Bi4Ti (C2/c, No. 15) by PBEsol (remark: doubtful: it relaxed to a cell whose proportions differ from the given one's by over 8%; without LO-TO splitting) => ω_max(Γ) 241 1/cm
Ga5NiU (P4/mmm, No. 123) by PBEsol (remark: not the ground state) => lattice parameter a 4.179 Å, c-axis length 6.688 Å; vs measured: a = 4.237, c = 6.785 Å (HoGa5Co type)